Computed values

Au₃RuCa₂O₆ (space group C2/m, #12) / PBEsol+DMFT / computed band gap: 0.77 eV
rutile SnO₂ (space group P4₂/mnm, #136) / PBEsol / harmonic mean of the directional hole effective masses: 1.435 mₑ
Ga₂NiRh₂MnTi₂ (space group P4̄m2, #115) / PET-OMat-S (machine-learned potential) / B0: 181 GPa
Y5HfN6 (space group C2/m), at 10 GPa / r2SCAN / lattice parameter along the a axis: 5.811 Å / lattice parameter b: 10.06 Å / c: 5.806 Å / crystal density: 7.339 g/cm3 / mean nearest-neighbour distance: 2.310 Å / minimum first-shell coordination distance d_min of N: 2.266 Å
ordered Hf₀.₅Ti₀.₅VGe (space group Cmmm, #65) / PBEsol / density of states N(E) averaged over approximately EF ± 0.4 eV: 0.623 states/eV per atom / energy relative to the ordered I4mm structure: 1.765 meV per atom
ordered In₀.₅Ga₀.₂₅Al₀.₂₅N (space group Amm2, #38), uniaxially strained by +0.5% along [100] / PET-OMat-S+D3(BJ) (machine-learned potential) / mean atomic volume: 13.2 Å^3/atom
Ba₂SrAs₂ (space group P3̄m1, #164) / PBEsol / heat of formation: -1.07 eV per atom
BSb (space group P4₂/mnm, #136), strained +3.6% in shear between [110] and [001] / PBEsol+D3(BJ) / harmonic mean of the directional hole effective masses: 0.296 mₑ / E_strained − E_unstrained: 5.437 meV per atom / shear stress component: 2.624 GPa